Computed values

amorphous multicomponent oxide with In, Ga and Zn cations in a mole ratio of 5:1:3, In atom (with a share of the trapped electrons; neighbours O at 2.14, 2.17, 2.23 and 2.30 Å; nearest metal In at 2.92 Å; 1.81 Å from the defect) at an O vacancy holding one H (charge -1; as H on metal; the missing O was bonded to 4 In; nearest metals In at 1.8 Å, In at 1.9 Å, In at 2.1 Å, In at 2.8 Å and Ga at 3.7 Å) / r²SCAN (remark: not checked against measurements; a learned potential made the glass; it may ionize in a larger cell; metals trap two of the electrons, and in HSE06 such forms are almost never as stable as charge +1; without the cell's charged background, about 0.2 eV higher per unit of positive charge; with the core hole its sign may differ) / initial-state In 1s core-level shift (CLS) from the mean In binding energy in the defect-free film 0.10 eV / In 1s binding energy shift without final-state effects, relative to the same atom in the absence of the defect 0.33 eV
amorphous In-Ga-Zn oxide (In:Ga:Zn = 3:2:1), In atom (bonded to 4 O; 3.99 Å from the defect) at interstitial H (charge +1; as a hydroxyl; nearest metals Ga at 2.5 Å, In at 2.7 Å, Zn at 2.8 Å, Ga at 3.1 Å and In at 3.1 Å) / r²SCAN (remark: not checked against measurements; a learned potential made the glass; includes a lasting rearrangement of the glass; without the cell's charged background, about 0.2 eV higher per unit of positive charge; with the core hole its sign may differ) / initial-state In 1s core-level shift (CLS) from the mean In binding energy in the defect-free film 0.18 eV / In 1s binding energy shift without final-state effects, relative to the same atom in the absence of the defect 0.03 eV
amorphous In-Ga mixed oxide with a molar In-to-Ga ratio of 1:5, In atom (with a share of the trapped electrons; neighbours O at 2.10, 2.14 and 2.34 Å; H at 2.43 Å; nearest metal Ga at 2.48 Å; 1.84 Å from the defect) at an O vacancy holding one H (charge -1; as H on metal; the missing O was bonded to 1 In and 2 Ga; nearest metals In at 1.8 Å, Ga at 2.0 Å, Ga at 2.2 Å, Ga at 3.3 Å and Ga at 3.5 Å) / r²SCAN (remark: not checked against measurements; a learned potential made the glass; metals trap two of the electrons, and in HSE06 such forms are almost never as stable as charge +1; without the cell's charged background, about 0.2 eV higher per unit of positive charge; with the core hole its sign may differ) / initial-state In 1s core-level shift (CLS) from the mean In binding energy in the defect-free film 0.41 eV / In 1s binding energy shift without final-state effects, relative to the same atom in the absence of the defect 0.18 eV
amorphous In-Zn mixed oxide with a molar In-to-Zn ratio of 5:1, In atom (bonded to 6 O; 3.65 Å from the defect) at interstitial H (charge -1; as H on metal; nearest metals In at 1.8 Å, In at 1.9 Å, In at 3.0 Å, In at 3.5 Å and Zn at 3.6 Å) / r²SCAN (remark: not checked against measurements; a learned potential made the glass; usually not the lowest form at this charge; without the cell's charged background, about 0.2 eV higher per unit of positive charge; with the core hole its sign may differ) / initial-state In 1s core-level shift (CLS) from the mean In binding energy in the defect-free film -0.38 eV / In 1s binding energy shift without final-state effects, relative to the same atom in the absence of the defect 0.02 eV
amorphous In2O3, In atom (bonded to 6 O; 3.64 Å from the defect) at an O vacancy holding two H (charge +2; as one H on metal and a hydroxyl; the missing O was bonded to 3 In; nearest metals In at 2.2 Å, In at 2.3 Å, In at 2.4 Å, In at 3.2 Å and In at 3.2 Å) / r²SCAN (remark: not checked against measurements; a learned potential made the glass; without the cell's charged background, about 0.2 eV higher per unit of positive charge; with the core hole its sign may differ) / initial-state In 1s core-level shift (CLS) from the mean In binding energy in the defect-free film 0.16 eV / In 1s binding energy shift without final-state effects, relative to the same atom in the absence of the defect 0.05 eV
amorphous In-Zn mixed oxide with a molar In-to-Zn ratio of 2:1, In atom (bonded to 5 O; to 6 O without the defect; 3.23 Å from the defect) at interstitial H (charge -1; as H on metal; nearest metals In at 1.8 Å, In at 1.9 Å, Zn at 2.9 Å, In at 3.0 Å and In at 3.2 Å) / r²SCAN (remark: not checked against measurements; a learned potential made the glass; usually not the lowest form at this charge; without the cell's charged background, about 0.2 eV higher per unit of positive charge; with the core hole its sign may differ) / initial-state In 1s core-level shift (CLS) from the mean In binding energy in the defect-free film 0.13 eV / In 1s binding energy shift without final-state effects, relative to the same atom in the absence of the defect 0.23 eV
amorphous In-Ga-Zn oxide (In:Ga:Zn = 5:1:6), In atom (bonded to 5 O; 3.56 Å from the defect) at an O vacancy with one H 2.0 Å away (charge -1; as H on metal; the missing O was bonded to 1 In, 1 Ga and 1 Zn; the metals nearest to the vacant site are Zn at 1.6 Å, Ga at 1.7 Å, In at 2.3 Å, Zn at 3.4 Å and In at 3.4 Å) / r²SCAN (remark: not checked against measurements; a learned potential made the glass; it may ionize in a larger cell; metals trap two of the electrons, and in HSE06 such forms are almost never as stable as charge +1; without the cell's charged background, about 0.2 eV higher per unit of positive charge; with the core hole its sign may differ) / initial-state In 1s core-level shift (CLS) from the mean In binding energy in the defect-free film 0.26 eV / In 1s binding energy shift without final-state effects, relative to the same atom in the absence of the defect -0.09 eV
amorphous In-Ga-Zn oxide (In:Ga:Zn = 10:1:1), In atom (bonded to 6 O; 3.81 Å from the defect) at an O vacancy (charge +2; the missing O was bonded to 2 In and 1 Zn; nearest metals Zn at 1.9 Å, In at 2.2 Å, In at 2.3 Å, In at 3.2 Å and In at 3.5 Å) / r²SCAN (remark: not checked against measurements; a learned potential made the glass; without the cell's charged background, about 0.2 eV higher per unit of positive charge; with the core hole its sign may differ) / initial-state In 1s core-level shift (CLS) from the mean In binding energy in the defect-free film -0.11 eV / In 1s binding energy shift without final-state effects, relative to the same atom in the absence of the defect 0.28 eV
amorphous In-Ga mixed oxide with a molar In-to-Ga ratio of 2:1, In atom (bonded to 6 O; to 5 O without the defect; 3.57 Å from the defect) at an O vacancy with one H 2.8 Å away (charge -1; as H on metal; the missing O was bonded to 2 In and 2 Ga; the metals nearest to the vacant site are In at 1.8 Å, Ga at 1.9 Å, In at 2.2 Å, Ga at 2.5 Å and Ga at 3.6 Å) / r²SCAN (remark: not checked against measurements; a learned potential made the glass; metals trap two of the electrons, and in HSE06 such forms are almost never as stable as charge +1; includes a lasting rearrangement of the glass; without the cell's charged background, about 0.2 eV higher per unit of positive charge; with the core hole its sign may differ) / initial-state In 1s core-level shift (CLS) from the mean In binding energy in the defect-free film -0.32 eV / In 1s binding energy shift without final-state effects, relative to the same atom in the absence of the defect -0.08 eV
amorphous In-Ga mixed oxide with a molar In-to-Ga ratio of 1:2, In atom (bonded to 5 O; 2.74 Å from the defect) at an O vacancy with one H 3.4 Å away (charge +1; as H on metal; the missing O was bonded to 1 In and 3 Ga; the metals nearest to the vacant site are Ga at 1.8 Å, Ga at 2.0 Å, Ga at 2.2 Å, In at 2.7 Å and Ga at 3.3 Å) / r²SCAN (remark: not checked against measurements; a learned potential made the glass; without the cell's charged background, about 0.2 eV higher per unit of positive charge; with the core hole its sign may differ) / initial-state In 1s core-level shift (CLS) from the mean In binding energy in the defect-free film -0.16 eV / In 1s binding energy shift without final-state effects, relative to the same atom in the absence of the defect 0.12 eV